1. vacuum-separated HfO2 (-111) slab containing 6 cation layers and constructed from the monoclinic structure (space group P21/c), Sc-doped at the slab center, 2 Sc on Hf sites and 1 oxygen vacancy per 44 Å², unpassivated: r2SCAN+rVV10 (remark: not checked against measurements) solution energy (taking up bixbyite Sc2O3 and giving off monoclinic HfO2) 0.832 eV per Sc, magnitude of the dopant-induced change in the vacuum potential step across the slab 0.13 eV